DFT results

r2SCAN+SOC predicts that Ba4VN4 (P-1, #2) (remark: The undoped crystal's own electrons and holes change the coefficient by 10 μV/K or more up to 10¹⁹ per cm³ at 300 K, up to 10²⁰ at 600 K and up to 10²⁰ at 900 K, and the second set's often at heavier doping and lower temperature too. Those values, of which some even have their sign reversed, hang on the gap, and on giving electrons and holes the same relaxation time. r2SCAN usually makes a gap too narrow. HSE06 gives these bands a gap of 0.36 eV) has an intrinsic Seebeck coefficient at 300 K with DOS scattering of -129 μV K⁻¹, an intrinsic Seebeck coefficient at 600 K with DOS scattering of -18 μV K⁻¹ and an intrinsic Seebeck coefficient at 900 K with DOS scattering of 16 μV K⁻¹.
r2SCAN+SOC predicts that Yb4As2O (I4/mmm, #139) (remark: The undoped crystal's own electrons and holes change the coefficient by 10 μV/K or more up to 10²¹ per cm³ at 300 K, up to 10²¹ at 600 K and up to 10²¹ at 900 K, and the second set's often at heavier doping and lower temperature too. Those values, of which some even have their sign reversed, hang on the overlap, and on giving electrons and holes the same relaxation time. r2SCAN can close a real gap; The holes are so heavy that they may hop rather than move in bands, which the calculation assumes) has an intrinsic Seebeck coefficient at 300 K with DOS scattering of -122 μV K⁻¹, an intrinsic Seebeck coefficient at 600 K with DOS scattering of -98 μV K⁻¹ and an intrinsic Seebeck coefficient at 900 K with DOS scattering of -71 μV K⁻¹.
r2SCAN+SOC predicts that cubic cesium lead chloride has an intrinsic Seebeck coefficient at 600 K with DOS scattering of 162 μV K⁻¹ and an intrinsic Seebeck coefficient at 900 K with DOS scattering of 118 μV K⁻¹.
r2SCAN+SOC predicts that AgRhS2 (R-3m, #166) (remark: The undoped crystal's own electrons and holes change the coefficient by 10 μV/K or more up to 10¹⁸ per cm³ at 600 K and up to 10¹⁹ at 900 K, and the second set's often at heavier doping and lower temperature too. Those values, of which some even have their sign reversed, hang on the gap, and on giving electrons and holes the same relaxation time. r2SCAN usually makes a gap too narrow. HSE06 gives these bands a gap of 1.64 eV) has an intrinsic Seebeck coefficient at 600 K with DOS scattering of -765 μV K⁻¹ and an intrinsic Seebeck coefficient at 900 K with DOS scattering of -523 μV K⁻¹.
r2SCAN+SOC predicts that LiAg3O2 (Ibam, #72) (remark: The undoped crystal's own electrons and holes change the coefficient by 10 μV/K or more up to 10¹⁸ per cm³ at 900 K, and the second set's often at heavier doping and lower temperature too. Those values hang on the gap, and on giving electrons and holes the same relaxation time. r2SCAN usually makes a gap too narrow. HSE06 gives these bands a gap of 1.83 eV) has an intrinsic Seebeck coefficient at 600 K with DOS scattering of -38 μV K⁻¹ and an intrinsic Seebeck coefficient at 900 K with DOS scattering of -266 μV K⁻¹.
r2SCAN+SOC gives YNiBC (P4/nmm) (remark: The undoped crystal's own electrons and holes change the coefficient by 10 μV/K or more up to 10²¹ per cm³ at 300 K, up to 10²¹ at 600 K and up to 10²¹ at 900 K, and the second set's often at heavier doping and lower temperature too. Those values, of which some even have their sign reversed, hang on the overlap, and on giving electrons and holes the same relaxation time. r2SCAN can close a real gap. HSE06 gives these bands no gap) an intrinsic Seebeck coefficient at 300 K with DOS scattering of 10 μV K⁻¹, an intrinsic Seebeck coefficient at 600 K with DOS scattering of 20 μV K⁻¹ and an intrinsic Seebeck coefficient at 900 K with DOS scattering of 21 μV K⁻¹.
r2SCAN+SOC gives Ag2CdGeTe2Se2 (Fmm2) (remark: The undoped crystal's own electrons and holes change the coefficient by 10 μV/K or more up to 10¹⁹ per cm³ at 300 K, up to 10²⁰ at 600 K and up to 10²⁰ at 900 K, and the second set's often at heavier doping and lower temperature too. Those values, of which some even have their sign reversed, hang on the gap, and on giving electrons and holes the same relaxation time. r2SCAN usually makes a gap too narrow. HSE06 gives these bands a gap of 0.41 eV) an intrinsic Seebeck coefficient at 300 K with DOS scattering of -82 μV K⁻¹, an intrinsic Seebeck coefficient at 600 K with DOS scattering of -46 μV K⁻¹ and an intrinsic Seebeck coefficient at 900 K with DOS scattering of -28 μV K⁻¹.
r2SCAN+SOC gives platinum(II) sulfide (PtS) (P42/m, #84) (remark: The undoped crystal's own electrons and holes change the coefficient by 10 μV/K or more up to 10¹⁹ per cm³ at 600 K and up to 10²⁰ at 900 K, and the second set's often at heavier doping and lower temperature too. Those values, of which some even have their sign reversed, hang on the gap, and on giving electrons and holes the same relaxation time. r2SCAN usually makes a gap too narrow. HSE06 gives these bands a gap of 1.19 eV) an intrinsic Seebeck coefficient at 300 K with DOS scattering of -560 μV K⁻¹, an intrinsic Seebeck coefficient at 600 K with DOS scattering of -363 μV K⁻¹ and an intrinsic Seebeck coefficient at 900 K with DOS scattering of -249 μV K⁻¹.
r2SCAN+SOC gives Cu2ZnSiSe3S (Cm, #8) (remark: The undoped crystal's own electrons and holes change the coefficient by 10 μV/K or more up to 10¹⁸ per cm³ at 900 K, and the second set's often at heavier doping and lower temperature too. Those values hang on the gap, and on giving electrons and holes the same relaxation time. r2SCAN usually makes a gap too narrow. HSE06 gives these bands a gap of 1.75 eV) an intrinsic Seebeck coefficient at 600 K with DOS scattering of -826 μV K⁻¹ and an intrinsic Seebeck coefficient at 900 K with DOS scattering of -537 μV K⁻¹.
HSE06+SOC gives Ba2Cu2ThS5 (C2/m, #12) an intrinsic Seebeck coefficient at 900 K with DOS scattering of -928 μV K⁻¹.
r2SCAN+SOC predicts that Li4Sr3Sb4 (Immm, #71) (remark: The undoped crystal's own electrons and holes change the coefficient by 10 μV/K or more up to 10²⁰ per cm³ at 300 K, up to 10²¹ at 600 K and up to 10²¹ at 900 K, and the second set's often at heavier doping and lower temperature too. Those values, of which some even have their sign reversed, hang on the overlap, and on giving electrons and holes the same relaxation time. r2SCAN can close a real gap. HSE06 gives these bands no gap) has an intrinsic Seebeck coefficient at 300 K with DOS scattering of -33 μV K⁻¹, an intrinsic Seebeck coefficient at 600 K with DOS scattering of -55 μV K⁻¹ and an intrinsic Seebeck coefficient at 900 K with DOS scattering of -66 μV K⁻¹.
r2SCAN+SOC predicts that KSnAs (P63mc, #186) (remark: The undoped crystal's own electrons and holes change the coefficient by 10 μV/K or more up to 10¹⁸ per cm³ at 900 K, and the second set's often at heavier doping and lower temperature too. Those values hang on the gap, and on giving electrons and holes the same relaxation time. r2SCAN usually makes a gap too narrow. HSE06 gives these bands a gap of 0.87 eV) has an intrinsic Seebeck coefficient at 600 K with DOS scattering of -575 μV K⁻¹ and an intrinsic Seebeck coefficient at 900 K with DOS scattering of -361 μV K⁻¹.
r2SCAN+SOC gives Sr3Zn2P4 (C2/m, #12) (remark: The undoped crystal's own electrons and holes change the coefficient by 10 μV/K or more up to 10²⁰ per cm³ at 300 K, up to 10²⁰ at 600 K and up to 10²⁰ at 900 K, and the second set's often at heavier doping and lower temperature too. Those values, of which some even have their sign reversed, hang on the overlap, and on giving electrons and holes the same relaxation time. r2SCAN can close a real gap. HSE06 gives these bands a gap of 0.26 eV) an intrinsic Seebeck coefficient at 300 K with DOS scattering of 17 μV K⁻¹, an intrinsic Seebeck coefficient at 600 K with DOS scattering of 3 μV K⁻¹ and an intrinsic Seebeck coefficient at 900 K with DOS scattering of -6 μV K⁻¹.
r2SCAN+SOC predicts that CuCdGaS3 (Cm, #8) (remark: The undoped crystal's own electrons and holes change the coefficient by 10 μV/K or more up to 10¹⁸ per cm³ at 600 K and up to 10¹⁹ at 900 K, and the second set's often at heavier doping and lower temperature too. Those values, of which some even have their sign reversed, hang on the gap, and on giving electrons and holes the same relaxation time. r2SCAN usually makes a gap too narrow. HSE06 gives these bands a gap of 1.42 eV) has an intrinsic Seebeck coefficient at 600 K with DOS scattering of -439 μV K⁻¹ and an intrinsic Seebeck coefficient at 900 K with DOS scattering of -288 μV K⁻¹.
r2SCAN+SOC predicts that Ba2Bi2S5 (C2/m, #12) (remark: The undoped crystal's own electrons and holes change the coefficient by 10 μV/K or more up to 10¹⁸ per cm³ at 900 K, and the second set's often at heavier doping and lower temperature too. Those values hang on the gap, and on giving electrons and holes the same relaxation time. r2SCAN usually makes a gap too narrow. HSE06 gives these bands a gap of 1.28 eV) has an intrinsic Seebeck coefficient at 600 K with DOS scattering of -131 μV K⁻¹ and an intrinsic Seebeck coefficient at 900 K with DOS scattering of -52 μV K⁻¹.
HSE06+SOC gives In3AlF6 (Fmmm) an intrinsic Seebeck coefficient at 900 K with DOS scattering of -193 μV K⁻¹.
r2SCAN+SOC predicts that Ca3InAs2N (Immm, #71) (remark: The undoped crystal's own electrons and holes change the coefficient by 10 μV/K or more up to 10¹⁹ per cm³ at 300 K, up to 10²⁰ at 600 K and up to 10²⁰ at 900 K, and the second set's often at heavier doping and lower temperature too. Those values, of which some even have their sign reversed, hang on the gap, and on giving electrons and holes the same relaxation time. r2SCAN usually makes a gap too narrow. HSE06 gives these bands a gap of 0.02 eV) has an intrinsic Seebeck coefficient at 300 K with DOS scattering of -115 μV K⁻¹, an intrinsic Seebeck coefficient at 600 K with DOS scattering of -74 μV K⁻¹ and an intrinsic Seebeck coefficient at 900 K with DOS scattering of -64 μV K⁻¹.
r2SCAN+SOC gives In7AlP8 (F-43m) an intrinsic Seebeck coefficient at 900 K with DOS scattering of -726 μV K⁻¹.
r2SCAN+SOC gives YCuZnAs2 (P3m1, #156) (remark: The undoped crystal's own electrons and holes change the coefficient by 10 μV/K or more up to 10¹⁸ per cm³ at 300 K, up to 10¹⁹ at 600 K and up to 10²⁰ at 900 K, and the second set's often at heavier doping and lower temperature too. Those values hang on the gap, and on giving electrons and holes the same relaxation time. r2SCAN usually makes a gap too narrow. HSE06 gives these bands a gap of 0.37 eV) an intrinsic Seebeck coefficient at 300 K with DOS scattering of 221 μV K⁻¹, an intrinsic Seebeck coefficient at 600 K with DOS scattering of 128 μV K⁻¹ and an intrinsic Seebeck coefficient at 900 K with DOS scattering of 102 μV K⁻¹.
HSE06+SOC gives Ag2HgGeTe2S2 (C2) an intrinsic Seebeck coefficient at 600 K with DOS scattering of -634 μV K⁻¹ and an intrinsic Seebeck coefficient at 900 K with DOS scattering of -420 μV K⁻¹.
r2SCAN+U+SOC gives CaNiO3 (P63mc, #186) an intrinsic Seebeck coefficient at 900 K with DOS scattering of 902 μV K⁻¹.
r2SCAN+SOC predicts that AuIn5S8 (F-43m, #216) (remark: The undoped crystal's own electrons and holes change the coefficient by 10 μV/K or more up to 10²⁰ per cm³ at 300 K, up to 10²⁰ at 600 K and up to 10²¹ at 900 K, and the second set's often at heavier doping and lower temperature too. Those values, of which some even have their sign reversed, hang on the gap, and on giving electrons and holes the same relaxation time. r2SCAN usually makes a gap too narrow. HSE06 gives these bands a gap of 0.56 eV) has an intrinsic Seebeck coefficient at 300 K with DOS scattering of -93 μV K⁻¹, an intrinsic Seebeck coefficient at 600 K with DOS scattering of -64 μV K⁻¹ and an intrinsic Seebeck coefficient at 900 K with DOS scattering of -55 μV K⁻¹.
HSE06+SOC gives chalcopyrite ZnSnAs2 (I-42d) an intrinsic Seebeck coefficient at 600 K with DOS scattering of -572 μV K⁻¹ and an intrinsic Seebeck coefficient at 900 K with DOS scattering of -371 μV K⁻¹.
r2SCAN+SOC predicts that Ca3Cu2Zn2P4 (P-3m1, #164) (remark: The undoped crystal's own electrons and holes change the coefficient by 10 μV/K or more up to 10¹⁸ per cm³ at 300 K, up to 10¹⁹ at 600 K and up to 10²⁰ at 900 K, and the second set's often at heavier doping and lower temperature too. Those values hang on the gap, and on giving electrons and holes the same relaxation time. r2SCAN usually makes a gap too narrow. HSE06 gives these bands a gap of 0.64 eV) has an intrinsic Seebeck coefficient at 300 K with DOS scattering of 295 μV K⁻¹, an intrinsic Seebeck coefficient at 600 K with DOS scattering of 211 μV K⁻¹ and an intrinsic Seebeck coefficient at 900 K with DOS scattering of 174 μV K⁻¹.